Calculated properties

layer of F atoms adsorbed on the (110) surface of CoAl terminated by Al and Co, 10.3 F/nm² | r2SCAN+rVV10 on rescaled rev-vdW-DF2 geometries (remark: the same calculation in rev-vdW-DF2 missed its lab check on pure metals; the slab may have a lower magnetic state; magnetic, but relaxed without spin; metastable, as a structure with another adatom moved lies lower) | mean adsorption energy per F atom (F taken from gaseous HF minus ½ H2, negative if exothermic): -1.18 eV
layer of atomic F on the Si-terminated hexagonal MoSi2(10-11) surface, 5.6 F/nm² | rev-vdW-DF2 (remark: this method missed its lab check on pure metals) | mean adsorption energy per F atom (F taken from gaseous HF minus ½ H2, negative if exothermic): -1.26 eV